First-principles data

TaNbCN [Cm], (010) surface, 4.5 Å film by DFT-PBE → work function 4.1 eV
HfMoN₂ [No. 187], (112̄0) surface, film thickness 8.9 Å by DFT-PBE → work function 4.0 eV
Cr₂Al, slab cut parallel to the (110) plane, t ≈ 8 Å, outermost Al atoms replaced with Mg by DFT (LDA) → work function 4.2 eV
hcp Ag [P63/mmc], (0001) surface, 9.5 Å film by vdW-DF-C09 → work function 4.6 eV [measured: Ag (Fm-3m): work function 4.26 eV (flagged relatively uncertain, photoemission)]
L10 NiPd, (110) surface, film thickness 3.8 Å by DFT-PBEsol → work function 5.1 eV
TaW [No. 65], (100) surface, film thickness 9.7 Å by PW91 → work function 4.0 eV
brezinaite (Cr₃S₄) [No. 12], (001) surface, film thickness 16.2 Å by DFT-PBEsol → work function 5.2 eV
W2Mo [Fmmm], (010) surface, 4.5 Å film by DFT-PBEsol → work function 4.6 eV
orthorhombic PdSi, (010) surface, film thickness 3.5 Å by DFT-PBE → work function 4.6 eV
ordered Ba₀.₈Sr₀.₂, slab cut parallel to the (100) plane, approximately 11 Å thick, {210} in cubic notation, with cesium replacing the outermost barium by MS2 → work function 2.1 eV
LuN, slab cut parallel to the (001) plane, t ≈ 10 Å, outermost Lu atoms replaced with Ti by PW91 → work function 3.4 eV
HfWO₄ [No. 65], (010) surface, film thickness 3.5 Å by DFT (r2SCAN) → work function 4.8 eV